Computed values

We ran r2SCAN meta-GGA on In₂Ga₂AsSb₃ (Pmm2) (+2% (100) biaxial strain) and found that its minimum optical phonon frequency ω_min at the Γ point (imaginary modes negative) is 42.24 cm-1. We ran DFT (PBEsol) on CsKH₂ (R3m) (lattice fixed to that of RbKH₂) and found that its minimum optical phonon frequency ω_min at the Γ point (imaginary modes negative) is 66.55 cm-1, its ⟨ε∞⟩ is 3.297, its direction-averaged n(0) is 1.816 and its birefringence Δn (ne − no) is 0.032. We ran PET-OMAD-S (machine-learned potential) on CaIn₂Si₂ (P-3m1) and found that its minimum optical phonon frequency ω_min at the Γ point (imaginary modes negative) is 67.57 cm-1. When VCrNi₈ (P4/m) (+1.2% (001) biaxial strain) is calculated with DFT (PBEsol), the minimum optical phonon frequency ω_min at the Γ point (imaginary modes negative) is 156.2 cm-1. When CuScS₂ (I-42d) is calculated with DFT (PBEsol), the minimum optical phonon frequency ω_min at the Γ point (imaginary modes negative) is 57.04 cm-1. We ran MACE-MPA-0 (machine-learned potential) on Rb₂SrOsO₆ (Fm-3m) (lattice fixed to that of K₂SrOsO₆) and found that its minimum optical phonon frequency ω_min at the Γ point (imaginary modes negative) is 37.75 cm-1. When Ga₇P₂As₃Sb₂ (R3m) is calculated with PET-OMAD-S+D3(BJ) (machine-learned potential), the minimum optical phonon frequency ω_min at the Γ point (imaginary modes negative) is 30.20 cm-1, the average κL at room temperature is 13.27 W/mK, the κL perpendicular to c at room temperature is 15.25 W/mK, the lattice thermal conductivity parallel to c (300 K) is 9.320 W/mK and the direction-averaged lattice contribution to the thermal conductivity at room temperature with every element isotopically pure is 13.49 W/mK. We ran PET-OMat-S (machine-learned potential) on Mn₈SeTe₇ (P3m1) (remark: not the ground state) and found that its minimum optical phonon frequency ω_min at the Γ point (imaginary modes negative) is 16.33 cm-1.